transition-state theory on optB88-vdW//r2SCAN+rVV10 run on bare Co(0001) surface, reaction HfCl4 → HfCl3* + Cl* at a full inhibitor layer of trimethoxy(propyl)silane (bound by Si(nPr)(OMe)3 → SiC6H15O3* + ½ H2; 1.4 per nm²), 1.47 nm² periodic slab, gas held at 10 Pa (remark: not checked against measurements; a higher saddle may lie on the way; no saddle was found; the product can fall back, so it assumes a further step that takes 1 s; the products lie above the transition state; with estimated vibrations) finished: log10 of the net turnover frequency in s⁻¹ at 150 °C, neglecting competing reactions = -11.7, log10 of the net turnover frequency in s⁻¹ at 250 °C, neglecting competing reactions = -9.5, log10 of the net turnover frequency in s⁻¹ at 350 °C, neglecting competing reactions = -8.0
transition-state theory on HSE06-D3(BJ)//r2SCAN+rVV10 run on (NH₂ + H)/Si(100)-(2×1) (1 NH₂ and 1 H per dimer, all NH₂ on the same side of the row), reaction Si-H* + Ru(EtCp)2 → Si-Ru(EtCp)* + EtCpH (Ru(EtCp)2 = bis(ethylcyclopentadienyl)ruthenium) at a full inhibitor layer of butanethiol (bound by BuSH + NH2* → C4H9S* + NH3; 3.4 per nm²), 1.18 nm² periodic slab, gas held at 10 Pa (remark: not checked against measurements; with estimated vibrations) finished: log10 of the net turnover frequency in s⁻¹ at 150 °C, neglecting competing reactions = -27.6, log10 of the net turnover frequency in s⁻¹ at 250 °C, neglecting competing reactions = -23.0, log10 of the net turnover frequency in s⁻¹ at 350 °C, neglecting competing reactions = -19.8
optB88-vdW//r2SCAN+rVV10 run on (110)-oriented Mo with a (2×1) superstructure of O in threefold hollows (one O per two surface Mo atoms), reaction Hf(NMe2)4 → HfC6H18N3* + C2H6N* (Hf(NMe2)4 = tetrakis(dimethylamido)hafnium) at a full inhibitor layer of aniline (bound by aniline → C6H6N* + ½ H2; 3.9 per nm²), cell footprint 1.82 nm² (remark: not checked against measurements; from a constrained structure, not a true saddle; the inhibitors move aside, over an unknown barrier) finished: ΔETS (vs. separated reactants) = 3.63 eV, Ea from the adsorbed state = 4.60 eV
transition-state theory on r2SCAN+rVV10 run on bare amorphous HfO₂ surface, reaction [C6H5N]H* + Ru(EtCp)2 → [C6H5N]Ru(EtCp)* + EtCpH (Ru(EtCp)2 = bis(ethylcyclopentadienyl)ruthenium) at a full inhibitor layer of aniline (bound by aniline → C6H6N* + H*; 1.7 per nm²), 1.19 nm² periodic slab, gas held at 10 Pa (remark: not checked against measurements; crowded by its periodic images; one patch of a glass that a learned potential made; with estimated vibrations) finished: log10 of the net turnover frequency in s⁻¹ at 150 °C, neglecting competing reactions = -28.0, log10 of the net turnover frequency in s⁻¹ at 250 °C, neglecting competing reactions = -22.8, log10 of the net turnover frequency in s⁻¹ at 350 °C, neglecting competing reactions = -19.2
r2SCAN+rVV10 run on bare W(110), reaction C3H7O* + H2 → iPrOH + H* at a full inhibitor layer of isopropanol (bound by iPrOH → C3H7O* + ½ H2; 4.0 per nm²), 1.48 nm² cell finished: H–O separation at the saddle point for the bond that forms = 1.18 Å, H-H distance at the transition state, for a bond that the reaction breaks = 2.28 Å, smallest of the 3 scissile oxygen–tungsten bond distances at the transition state = 2.24 Å, longest of the 3 scissile O–W bond lengths in the TS geometry = 2.91 Å, lower bound on the saddle-point imaginary frequency = 1157 cm-1, ΔE_ZPE of the transition state with respect to the isolated reactants = 0.03 eV
HSE06-D3(BJ)//r2SCAN+rVV10 run on amorphous Al2O3 with 7.2 OH per nm², reaction O-H* + MoO2Cl2 → O-MoO2Cl* + HCl at a full inhibitor layer of pinacolborane (bound by HBpin + H* → BC6H12O2* + H2; 2.7 per nm²), 1.11 nm² cell (remark: not checked against measurements; from a constrained structure, not a true saddle; one patch of a glass that a learned potential made; the slab has a lower form) finished: ΔETS (vs. separated reactants) = 0.36 eV, Ea from the adsorbed state = 1.08 eV
transition-state theory on optB88-vdW//r2SCAN+rVV10 run on bare TiN(100), MoCl5 adsorbed on a full inhibitor layer of ethanethiol (bound by EtSH → C2H5S* + ½ H2; 5.0 per nm²), less one molecule per cell,, 1.78 nm² cell, gas at 10 Pa (remark: not checked against measurements; with estimated vibrations) finished: log10 θ_mol,eq (fractional, non-reactive) at 400 °C = 0.0
HSE06-D3(BJ)//r2SCAN+rVV10 run on Cu₂O(100) with 5.6 μ-OH/nm² (a copper native-oxide model) bearing the O-MoOF₃* product of O-H* + MoOF₄ → O-MoOF₃* + HF, H2 adsorbed, cell footprint 1.43 nm² (remark: not checked against measurements; its electronic state is in doubt; the precursor's own reaction is doubtful) finished: molecular adsorption energy (negative if bound) = -0.11 eV
transition-state theory on HSE06-D3(BJ)//r2SCAN+rVV10 run on methylated a-SiO₂ (SiOCH model) with 2.8 Si-CH₃ and 1.4 OH per nm², bis(N,N'-diisopropylacetamidinato)cobalt adsorbed on a full inhibitor layer of (dimethylamino)trimethylsilane (bound by SiMe3(NMe2) + H* → SiC3H9* + C2H7N; 0.7 per nm²), 1.45 nm² periodic slab, gas held at 10 Pa (remark: not checked against measurements; one patch of a glass that a learned potential made; the slab may have a lower form; with estimated vibrations) finished: log10 θ_mol,eq (fractional, non-reactive) at 250 °C = -7.8
transition-state theory on optB88-vdW//r2SCAN+rVV10 run on bare Rh(111) surface, reaction MoO2Cl2 → MoO2Cl* + Cl* at a full inhibitor layer of aniline (bound by aniline → C6H6N* + ½ H2; 3.0 per nm²), less one molecule per cell,, 0.99 nm² periodic slab, gas held at 10 Pa (remark: not checked against measurements; its electronic state is in doubt; r2SCAN+rVV10's magnetism here may be an artefact; with estimated vibrations) finished: Arrhenius parameter Ea for the rate constant from the adsorbed state at 400 °C = 0.94 eV, log10[k(400 °C)/s⁻¹] for the adsorbed precursor state reacting = 6.2, log10 kr (reverse reaction, kr in s⁻¹) at 400 °C = 11.7, lg(rf / s⁻¹) per site, reverse reaction excluded, T = 400 °C = 4.2
transition-state theory on rev-vdW-DF2//r2SCAN+rVV10 run on bare Ru(0001) surface, reaction CoCp2 → Co(C5H5)* + C5H5* (CoCp2 = bis(cyclopentadienyl)cobalt) at a full inhibitor layer of butanethiol (bound by BuSH → C4H9S* + ½ H2; 5.7 per nm²), less one molecule per cell,, 1.57 nm² periodic slab, gas held at 10 Pa (remark: not checked against measurements; an upper limit; from a constrained structure, not a true saddle; the final products' energy is unknown; the true top may be higher; with estimated vibrations) finished: log10 of the net turnover frequency in s⁻¹ at 150 °C, neglecting competing reactions = -17.3, log10 of the net turnover frequency in s⁻¹ at 250 °C, neglecting competing reactions = -14.2, log10 of the net turnover frequency in s⁻¹ at 350 °C, neglecting competing reactions = -12.1
r2SCAN+rVV10 run on pristine (110) surface of NiAl, reaction MoCl5 → MoCl4* + Cl* at a full inhibitor layer of butanethiol (bound by BuSH → C4H9S* + ½ H2; 6.5 per nm²), cell footprint 0.92 nm² (remark: not checked against measurements; a higher saddle may lie on the way; a surface atom is drawn up, over an unknown barrier; an unconfirmed saddle; the adsorbed precursor is ionized, so this holds only at about one per cell; the inhibitors move aside, over an unknown barrier) finished: Ea from the adsorbed state = 1.87 eV
transition-state theory on rev-vdW-DF2//r2SCAN+rVV10 run on OH-terminated a-MoO₃ (4.1 OH/nm²) as a model for molybdenum native oxide, reaction Mo(C6H6)2 → Mo(C6H6)* + C6H6, 1.46 nm² periodic slab, gas held at 10 Pa (remark: this method missed its lab check on sticking probabilities; a higher saddle may lie on the way; a lower path may exist; from a constrained structure, not a true saddle; its electronic state is in doubt; one patch of a glass that a learned potential made; other bonds change too; the path was followed in a higher electronic state; with estimated vibrations) finished: log10[k(250 °C)/s⁻¹] for the adsorbed precursor state reacting = 5.8
transition-state theory on rev-vdW-DF2//r2SCAN+rVV10 run on β-Si3N4(0001) with 6.0 OH and 6.0 NH per nm², carrying the product of O-H* + Mo(NMe2)4 → O-Mo(NMe2)3* + HNMe2, H2 adsorbed, 1.50 nm² periodic slab, gas held at 10 Pa (remark: not checked against measurements; a bond of the adsorbed molecule is much longer than in the gas; the precursor's own reaction is doubtful; the slab has a lower form) finished: log10 θ_mol,eq (fractional, non-reactive) at 250 °C = -11.8
optB88-vdW//r2SCAN+rVV10 run on clean C54-TiSi₂(001) surface, reaction C6H9* + H2O → hexyne + OH* at a full inhibitor layer of 3-hexyne (bound by hexyne → C6H9* + H*; 2.6 per nm²), cell footprint 1.57 nm² (remark: r2SCAN+rVV10 missed its lab check on layers' densities and losses; the slab has a lower form) finished: Ea from the adsorbed state = 0.30 eV, ΔETS (vs. separated reactants) = 0.04 eV, largest Ea from a path minimum = 0.71 eV, adsorbed-product state energy with respect to the isolated reactants = -0.78 eV, reaction energy including product desorption, relative to the separated reactants = 0.94 eV, overall energy change from isolated reactants to isolated products (with annealing of the surface) = 0.66 eV
r2SCAN+rVV10 run on bare Cu(111), reaction Ru(EtCp)2 → C14H17Ru* + H* (by C-H scission; Ru(EtCp)2 = bis(ethylcyclopentadienyl)ruthenium) at a full inhibitor layer of butanoic acid (bound by nPrCOOH → C4H7O2* + ½ H2; 6.1 per nm²), 1.48 nm² cell (remark: not checked against measurements; a surface atom is drawn up, over an unknown barrier; from a constrained structure, not a true saddle) finished: ΔETS (vs. separated reactants) = 3.85 eV, Ea from the adsorbed state = 4.37 eV, TS energy on the inhibited surface relative to that on the uninhibited surface, each at its best site = 3.89 eV
transition-state theory on rev-vdW-DF2//r2SCAN+rVV10 run on bare tetragonal W2N(001), of the β-Mo2N type, reaction Ru(EtCp)2 → C14H17Ru* + H* (by C-H scission, on the surface's metal atoms; Ru(EtCp)2 = bis(ethylcyclopentadienyl)ruthenium), 1.46 nm² cell, gas at 10 Pa (remark: this method missed its lab check on sticking probabilities; crowded by its periodic images; its electronic state is in doubt; the slab has a lower form) finished: log10 kr (reverse reaction, kr in s⁻¹) at 250 °C = 7.0, log10 of the reaction probability per surface collision at 250 °C = 0.0
HSE06-D3(BJ)//r2SCAN+rVV10 run on (2×1)-reconstructed Si₀.₅Ge₀.₅(100) with each dimer atom capped by one H, reaction Si-H* + Ru(dmbd)(CO)3 → Si-Ru(CO)3(dmbd·H)* (Ru(dmbd)(CO)3 = tricarbonyl(2,3-dimethylbutadiene)ruthenium), cell footprint 1.22 nm² (remark: r2SCAN+rVV10 missed its lab check on barriers; one random arrangement of the alloy; the saddle may be that of another motion) finished: Ea from the adsorbed state = 1.41 eV, ΔETS (vs. separated reactants) = 0.70 eV
rev-vdW-DF2//r2SCAN+rVV10 run on pristine cubic TaN(100), distorted, dicarbonyl(cyclopentadienyl)(ethyl)ruthenium adsorbed, cell footprint 1.54 nm² (remark: not checked against measurements; a structure isn't fully relaxed; its electronic state is in doubt; the ideal slab's distortion is peculiar to this cell) finished: molecular adsorption energy (negative if bound) = -2.53 eV
transition-state theory on HSE06-D3(BJ)//r2SCAN+rVV10 run on m-ZrO₂(1̄11), hydroxylated with 4.5 μ2-OH per nm², bearing the product of O-H* + MoO₂Br₂ → O-MoO₂Br* + HBr, reaction MoO2Br* + H2 → MoHO2* + HBr, 1.33 nm² periodic slab, gas held at 10 Pa (remark: not checked against measurements; the adsorbed and transition states count from slightly different forms of the surface; the reference surface relaxed to a lower form) finished: log10 of the net turnover frequency in s⁻¹ at 150 °C, neglecting competing reactions = -14.5, log10 of the net turnover frequency in s⁻¹ at 250 °C, neglecting competing reactions = -11.2, log10 of the net turnover frequency in s⁻¹ at 350 °C, neglecting competing reactions = -9.0, log10 of the net turnover frequency in s⁻¹ at 450 °C, neglecting competing reactions = -7.4